Computed values

- SrGaC3 in P6/mmm, #191: DFT (r2SCAN) volumetric mass density 4.22 g cm⁻³, energy above the lowest-energy combination of other phases -52 meV/atom, cohesive energy per atom 5.78 eV/atom, D(E_F) 0.23 per eV per atom
- W6O15N in Pm: DFT (PBEsol) net magnetization 0.00 μB/atom
- Zn2AuGaSe4 in I-42m, #121: DFT (r2SCAN) V/N 23.6 A^3/atom
- NaBa2WO4N in P4mm, #99: DFT (r2SCAN) net magnetization 0.00 μB/atom
- Cu3NiPd2O6 in Pmna, #53: DFT (r2SCAN) V/N 11.1 A^3/atom
- AcGaN2 in P3_121, #152: DFT (r2SCAN) compression modulus 136 GPa
- Zn4BeO5 in I-4, #82: DFT (r2SCAN) net magnetization 0.00 μB/atom
- Cu5Zn4Al in P-3m1, #164: r²SCAN, from the Fermi surface average unscreened plasma frequency 7.32 eV
- Ca3InO2 in P6_3/mmc, #194: DFT (r2SCAN) volumetric mass density 3.96 g cm⁻³, energy above the lowest-energy combination of other phases 133 meV/atom, cohesive energy per atom 4.60 eV/atom, D(E_F) 0.21 per eV per atom
- CaNb2CN2 in P6_3/mmc, #194, spin-orbit: if heavy: isotropic Eliashberg theory in r²SCAN isotropic Migdal–Eliashberg critical temperature 8.1 K
- Pb3Hf2S7 in Pnma, #62: r²SCAN+rVV10 calculated lowest direct bandgap 1.60 eV
- Li2BaSnS4 in I-42m, #121: r²SCAN+rVV10 with independent particles and HSE06's gap, at 589 nm birefringence at 589 nm (if below the direct band gap) 0.022, refractive index n at 589 nm (below the direct band gap) 2.26
- VO in Pmmn, #59: r²SCAN+U J_s 0.00 T, energetic preference for ferromagnetism over the lowest-lying alternative ordering -329.4 meV per magnetic atom
- Fe7CoAl2Si6 in R-3m, #166, spin-orbit: if heavy: phonons alone in r²SCAN, at 300 K intrinsic (phonon-limited) resistivity ρ at 300 K 3.26 μΩ·cm, conduction-electron mean free path at 300 K calculated with r2SCAN plus any correction for spin-orbit interaction 74.7 nm
- LiAu2Sn in Fm-3m, #225, (210) slab: DFT (r2SCAN) E_vac − E_F 4.22 eV
- half-Heusler TaFeSb in F-43m, temperature: 900, bands: hse06, carriers: holes, doping: 19: AMSET without the carriers' screening of phonons (r²SCAN's bands fitted to HSE06's, with spin-orbit coupling) p-type Seebeck coefficient S (10¹⁹ cm⁻³, 900 K, AMSET) 602 μV/K, maximum p-type power factor at 900 K from AMSET 86.3 μW/(cm K²), peak thermoelectric power factor (PF) for holes along the most favorable axis calculated with AMSET at 900 K 86.3 μW/(cm K²), ratio of the maximum p-type power factor along the best axis to the worst-axis power factor at the same carrier concentration (AMSET, 900 K) 1.0, p-type zT_max at 900 K for an assumed κ_lat 2.69